First-principles data

formula & system & functional & remark & overall reaction energy per atom removed [eV] \\
\hline
α-AlF₃(112̄0) surface & reaction Al* + 3 F* + 3 Hacac(g) → Al vacancy + Al(acac)3(g) + 3 HF(g) at a top Al atom (originally bonded to 5 F), 1.39 nm^2 surface supercell & RPBE//r2SCAN+rVV10 & r2SCAN+rVV10 missed its lab check on which materials etch & 2.03 \\
F-terminated α-Al₂O₃(0001) (10.2 F/nm²) & reaction Al* + 3 F* + 3 Zn(C2H5)2(g) → Al vacancy + Al(C2H5)3(g) + 3 ZnF(C2H5)(g) at a top Al atom (originally bonded to 3 F and 3 O), rebuilt surface, 1.37 nm² simulation cell & HSE06-D3(BJ)//r2SCAN+rVV10 & r2SCAN+rVV10 missed its lab check on which materials etch; the starting site has a lower form; the surface has many rebuilt forms, and lower ones may exist & 6.76 \\
β-ZrF₄(100) with one extra ZrF₄ unit & reaction Zr* + 4 F* + 3 Al(CH3)3(g) → ZrF(CH3)3(g) + 3 AlF(CH3)2(g) at the added Zr atom (originally bonded to 6 F), 1.54 nm^2 surface supercell & ωB97M-V//r2SCAN+rVV10 & r2SCAN+rVV10 missed its lab check on which materials etch & 2.98 \\